First-principles data

Compound	Space group	Case	Theory	Remark	Result
pair of neutral Ne and Ga atoms in vacuum	-	lowest-lying state found, measured from the free-atom dissociation limit	scalar-relativistic Hartree-Fock	not checked against measurements	interatomic potential energy U(r) at r = 0.45 Å 844.3 eV; interatomic potential energy U(r) at r = 0.5 Å 619.5 eV; interatomic potential energy U(r) at r = 0.6 Å 355.2 eV; interatomic potential energy U(r) at r = 0.7 Å 219.2 eV; interatomic potential energy U(r) at r = 0.8 Å 136.3 eV; interatomic potential energy U(r) at r = 0.9 Å 82.47 eV
thermal ALD of IrAl on Al/Ir-terminated IrAl(110) from Ir(CH2CHCH2)3, then AlH(CH3)2	-	doses: 10 Pa for 2 s then 100 Pa for 10 s, with 5 s purges	a mean-field microkinetic model on r2SCAN+rVV10//rev-vdW-DF2 (worse than guessing on published processes)	this model missed its lab check; the model has no sink for the precursor's carbon, so any that stays limits growth; no growth of IrAl, with solid C favoured; that may be false, as this functional puts deposition too far uphill; not yet steady	net per-cycle Al growth at 300 °C 0.012 atoms/nm²; net per-cycle Ir growth at 300 °C 0.00 atoms/nm²
the reaction CH2NH* → CH2* + NH* on Al-terminated RuAl(100)	-	-	r2SCAN+rVV10//rev-vdW-DF2	the same calculation in rev-vdW-DF2 missed its lab check	activation barrier relative to the adsorbed reactant 1.52 eV; Ea,app (from the gas-phase reactant) -0.17 eV
Pt	Fm-3m	interstitial H, under 1 bar of H2, if no compound forms	PBEsol on rescaled r2SCAN geometries	run without spin, though r2SCAN would give the crystal moments	log10 of the hydrogen solubility (atoms per host atom) at 100 °C -8.3; log10 of the hydrogen solubility (atoms per host atom) at 400 °C -5.6; log10 of the hydrogen solubility (atoms per host atom) at 800 °C -4.4
β-phase Si3N4(0001) at coverages of 6.0 NH2 nm⁻² and 6.0 NH nm⁻²	-	reaction N-SiH2I* + H → N-SiHI* + H2 (hydrogen abstraction by a radical; following N-H* + SiH2I2 → N-SiH2I* + HI; the grafted Si is bonded to one NH of the surface), computational cell spanning 1.50 nm^2	RPBE//r2SCAN+rVV10	not checked against measurements	final-state energy with the by-product desorbed, referenced to the isolated reactants -0.93 eV; ΔE_rxn from separated reactants to products still adsorbed on the surface -0.92 eV; ΔE for desorption of the volatile product 0.00 eV
gas-phase reaction IrCp(CO)2 + NH3 → Ir(NH2)(CO)2 + CpH	-	-	CCSD(T)//PBE0-D3(BJ)	not checked against measurements	heat of reaction at 298 K (ΔH, negative if exothermic) 154.6 kJ/mol
lone gold adatom on suspended monolayer 1H-MoTe2 with a molybdenum monovacancy	-	at the highest point of the minimum-energy path through the sheet	r2SCAN+rVV10	-	magnitude of z relative to the sheet midplane 3.56 Å; net atomic charge of Au from Bader analysis -0.22 e; Au magnetic moment (Hirshfeld) 0.02 Bohr magnetons; total magnetization 3 Bohr magnetons; nearest-neighbour Au–Te distance 2.61 Å; ΔE_def(sheet) 0.46 eV
gas-phase dissociation MgEt(NH2) → MgEt + NH2	-	-	B2GP-PLYP-D3(BJ)//ωB97X-D3(BJ)	not checked against measurements	BDE at 0 K 3.52 eV
InP(001)-2×2:H	-	neutral Te atom on P's site, 1.39 nm² periodic cell with one H atom on every dimer	RPBE//r2SCAN+rVV10	r2SCAN+rVV10 missed its lab check	segregation energy from the ninth atomic layer to the third atomic layer (negative if favourable) -0.24 eV; segregation energy from the ninth atomic layer to the fifth atomic layer (negative if favourable) -0.16 eV; segregation energy from the ninth atomic layer to the seventh atomic layer (negative if favourable) -0.09 eV
Al	Fm-3m, no. 225	suspended 0.95 nm diameter [111]-oriented nanowire, 31 atoms in one repeat length	r²SCAN	this method missed its lab check on elements' work functions	workfunction ϕ 3.86 eV
SiH2I(ads) → SiH2(ads) + I(ads) on tetragonal MoSi2(110) (Mo/Si termination)	-	-	harmonic transition-state theory on rev-vdW-DF2	this method missed its lab check on barriers	log10 of the forward rate coefficient in s⁻¹ at 200 °C 10.2; log10 of the forward rate coefficient in s⁻¹ at 300 °C 10.7; log10 of the forward rate coefficient in s⁻¹ at 400 °C 11.1; log10 of the reverse rate coefficient in s⁻¹ per surface site at 300 °C, for unit coverages of the reacting species 7.4
gas-phase ion-pair formation e⁻ + Hf(EtCp)(NMe2)2 → Hf(NMe2)2⁺ + EtCp⁻ + e⁻	-	-	ωB97M-V//ωB97X-D3(BJ)	not checked against measurements	minimum energy thermochemically required for the reaction at 0 K 8.39 eV
amorphous oxide with a metal composition of In:Ga:Zn = 5:1:3	-	Zn atom (bonded to 5 O at 1.95 to 2.19 Å), defect-free, melt-quenched sample 4	r²SCAN	such values missed their lab check; a learned potential made the glass	QCC C_Q for Zn-67 21.4 MHz; EFG tensor asymmetry 0.74
gas-phase electron-impact dissociative ionization e + GeH2(PH3) → GeH(PH3)⁺ + H + 2e	-	-	r2SCAN-D4//ωB97X-D3(BJ)	not checked against measurements	minimum energy thermochemically required for the reaction at 0 K 9.81 eV
fcc Cu(111) junction with an F areal density of 12 × 10¹⁸ m⁻² between the two Cu leads	-	stack order bottom → top, close-packed atomic rows parallel, both electrodes aligned	PBEsol + Landauer transport	the same calculation in r2SCAN missed its lab check on sharp joins of pure metals; an idealized interface	specific resistance 5.75 fΩ m²; mean electron reflectance 86.5 %; Landauer conductance per unit area 0.1505 ×10¹⁵ S/m²
hydrogen-terminated 4H-SiC (0001) with bilayer-height steps	-	reaction Cl(g) + H* → HCl(g) (abstraction by a radical) at a surface C atom at a step's edge, 2.62 nm² simulation cell	HSE06-D3(BJ)//r2SCAN+rVV10	not checked against measurements; other bonds change too	binding energy before reaction (negative if bound) -0.26 eV; energy change on going from the separated reactants to the separated products -0.07 eV; reaction energy to the adsorbed product state, referenced to the separated reactants, before desorption -0.35 eV; energy cost of desorbing the gaseous product from the surface 0.29 eV
Ru(hfac)2(CO) adsorbed on Ru(0001)	-	hfac: hexafluoroacetylacetonate	rev-vdW-DF2	-	net Bader charge of the adsorbate -2.02 e; ΔΦ upon adsorption (1 adsorbate per 1.59 nm²) 0.38 eV; upper end of the adsorbate's harmonic vibrational spectrum 3063 1/cm
gas-phase dissociative ionization e⁻ + GeCl3(Me-amd) → GeCl3⁺ + Me-amd + 2 e⁻	-	Me-amd: N,N'-dimethylacetamidinato	r2SCAN-D4//ωB97X-D3(BJ)	not checked against measurements	minimum energy thermochemically required for the reaction at 0 K 11.65 eV
V_O in amorphous In-Ga-Zn-O (In:Ga:Zn = 2:1:2 at. ratio)	-	site mean	HSE	a learned potential made the glass; not checked against measurements; the RPA puts such levels lower in energy; leaves out sites that trap nothing, so probably too deep for the whole film; some of its traps are shallow in r2SCAN, and may ionise in a larger cell	transition level ε(0/2+) measured down from the CBM -0.31 eV; (+2/0) charge transition level below the conduction band minimum, after any downhill hop in each charge state -0.44 eV; Ec − Et(+2/0), both charges kept at one site 0.01 eV
rutile TiO2 with 2 Al for Ti and 1 O vacancy in 8 formula units	-	lowest arrangement found, (110) film at 0% biaxial strain, space group Cm, the ideal rutile cell's axes a ≤ b, single domain at 0 K and fixed strain	DFT-LDA	the same calculation in r2SCAN+rVV10 missed its lab check; r2SCAN+rVV10 missed a lab check of how strain shifts anatase's soft mode; undoped rutile TiO2 comes out much too soft	induced out-of-plane polarisation at a field of 1 MV/cm, in the softer sense 3.39 μC/cm²; capacitive energy density at 1 MV/cm (E ⊥ film plane, softer bias direction) 1.78 J/cm³
ALD surface step N2H4* + F* → NH2NH* + HF* on Mo(110) with 10.7 nm⁻² of preadsorbed F	-	periodic surface cell of 1.12 square nanometres	rev-vdW-DF2	this method missed its lab check on clean surfaces' barriers; the layer has a lower arrangement that the search missed; the layer rearranges into a higher form than its reference, and a lower one may exist	ΔEa,app (covered − clean), with gas-phase reference states 0.28 eV
fluorite-type PtSn2	Fm-3m, no. 225	crystal structure from r2SCAN	LAK	-	Sharvin conductance per unit area through the (001) plane 0.444 ×10¹⁵ S/m²; Sharvin conductance per unit area through the (110) plane 0.466 ×10¹⁵ S/m²; Sharvin conductance per unit area through the (111) plane 0.491 ×10¹⁵ S/m²
gas-phase dissociative ionization e⁻ + NiCl2(cod) → NiCl(cod)⁺ + Cl + 2 e⁻	-	cod: 1,5-cyclooctadiene	r2SCAN-D4//ωB97X-D3(BJ)	not checked against measurements; a ground state's spin is unsure	minimum energy thermochemically required for the reaction at 0 K 10.12 eV
alpha-quartz SiO2	-	B interstitial, charge +1, C1 symmetry, local vibrational mode: the 3rd highest of 3, mainly a stretch of O-B, in a phonon gap	HSE06 at r2SCAN's lattice	its lab check passed, but had no case like this; the structure may be metastable in r2SCAN; may lie within the host's longitudinal optical band	harmonic vibrational frequency 942 1/cm